Simulation summary

[r2SCAN on r2SCAN+rVV10 geometries] pristine ruthenium (0001) substrate, surface Ru atom (bonded to 9 Ru, and to F of the adsorbate; level with the adsorbate-free surface's top heavy atom) beside intact adsorbed CF2, coverage 0.99 per nm²: ground-state q_Bader(Ru) = 0.11 e, Ru Bader charge (core-hole state, incl. hole charge) = -0.17 e
[r2SCAN on r2SCAN+rVV10 geometries] clean (110) surface of RuAl, surface Ru atom (bonded to 6 Al and 4 Ru, and to P of the adsorbate; 0.1 Å above the adsorbate-free surface's top heavy atom) beside intact adsorbed PH3, coverage 1.00 per nm² (remark: at best metastable, as a reacted form is lower): ground-state q_Bader(Ru) = -1.74 e, Ru Bader charge (core-hole state, incl. hole charge) = -1.63 e